| compound | functional | result |
|---|---|---|
| GeO2 with 10^15.5 aluminum dopant atoms per cubic centimetre, synthesized at 750 °C with the anion share set to 1 | VASP (PBEsol with hybrid band edges) | acceptor ionization energy 0.313 eV |
| Si(O)(O)–Si dimer bearing HO on the left and NH2 on the right (+0.5% applied strain) | DFT (PBE) | strain and crowding energy E_strain+crowding 0.50 eV per dimer; electron removal energy 4.25 eV |